Calculated properties

GeSiO4 [Pmmm] was studied in DFT (PBEsol), where its a-axis length equals 2.785 angstrom, its lattice constant b equals 6.097 angstrom, its lattice constant c equals 6.111 angstrom, its calculated density equals 5.272 g/cm³, its average nearest-neighbor distance ⟨d_NN⟩ equals 1.817 angstrom and its mean separation ⟨d⟩ between silicon and its 6 closest neighbors equals 1.819 angstrom.
A neutral nitrogen monovacancy (site 1 of 2) in beta-Sn₃N₄ [P6₃/m, hexagonal] (supercell size: 28 atoms, chemical potential limit: Sn-rich) was studied in PET-OMat-S (machine-learned potential), where its formation energy equals 1.25 eV.